Computed values

SrCd2I6 (P-31m) / HSE / computed direct gap Eg^dir 3.57 eV
Co6NiIr (Fm-3m) / r²SCAN / largest atom-resolved magnetic moment 2.05 μ_B / saturation magnetization 1.66 T / magnitude of the spin polarization at the Fermi level 54 % / energy advantage of parallel spin alignment over the best alternative arrangement 142 meV per magnetic atom
Ca2BC2 (I4/mmm) / GGA-PBE / mass per unit volume 2.46 g/cm³ / energy relative to competing phases 150 meV/atom / E_coh 5.18 eV per atom / total density of states (TDOS) at EF 0.47 per eV per atom
La2MgBi2 (P4/mbm) / r²SCAN / volume 32 Å3/atom
Hg3O2Cl2 (P-1) / r2SCAN+rVV10 / mass per unit volume 8.07 g/cm³ / energy relative to competing phases 53 meV/atom / E_coh 2.09 eV per atom [experiment: Hg3O2Cl2 (black monoclinic, P21/c): density = 8.53 g/cm³]
NaFeF4 (P-1) / GGA-PBE / largest atom-resolved magnetic moment 3.81 μ_B / saturation magnetization 0.23 T / energy advantage of parallel spin alignment over the best alternative arrangement -136 meV per magnetic atom
elpasolite K2NaFeF6 / r2SCAN+U / formation energy per atom -3.0 eV per atom
Rb3YCl6 (P21/c) / r2SCAN+rVV10 / computed direct gap Eg^dir 5.94 eV
RbCu2Cl3 (Cmcm) / HSE / computed electronic band gap 3.5 eV
NaMo3S3 (P63/m) / r²SCAN / magnetic moment per atom 0.0 μ_B/atom
Sc2AgAl (Fm-3m) / GGA-PBE / volume 20 Å3/atom
SrCrO2 (P4/mmm), transition: Néel / r2SCAN+U fit to orders, Monte Carlo / antiferromagnetic ordering temperature T_N by total-energy mapping 544 K
Zr(OH)2S (P4mm) / HSE / computed electronic band gap 3.1 eV
CsTaO3 (R3m) / DD-r2SCANH with spin-orbit coupling / computed electronic band gap 5.4 eV
LuCo4As2 (P42/mnm) / r²SCAN / mass per unit volume 9.66 g/cm³ / energy relative to competing phases 100 meV/atom / E_coh 4.58 eV per atom / total density of states (TDOS) at EF 0.60 per eV per atom
NaPtAu2O4 (C2/m) / r²SCAN / magnetic moment per atom 0.1 μ_B/atom
HoAu4 (P21/m) / GGA-PBE / shear modulus G 22 GPa / Young's modulus of elasticity 62 GPa
Na3Au(N3)2 (P-3m1) / r2SCAN+rVV10 / mass per unit volume 3.63 g/cm³ / energy relative to competing phases 78 meV/atom / E_coh 3.73 eV per atom
Ce2Ag8Al9 (R-3m) / GGA-PBE / formation energy per atom -0.2 eV per atom
YNi4PdP3 (Cmcm) / r²SCAN / formation energy per atom -0.7 eV per atom
Ba2OsH6 (Fm-3m) / r²SCAN / formation energy per atom -0.7 eV per atom
La2YCu3O8 (P4/mmm) / r²SCAN / magnetic moment per atom 0.0 μ_B/atom
NaF (Pm-3m) / HSE / computed direct gap Eg^dir 8.46 eV / mass per unit volume 3.10 g/cm³ / energy relative to competing phases 161 meV/atom [experiment: NaF (Fm-3m): band gap = 11.5 eV (approximate value), density = 2.77 g/cm³]
Mn2OBr2 (Fddd) / r²SCAN / formation energy per atom -1.4 eV per atom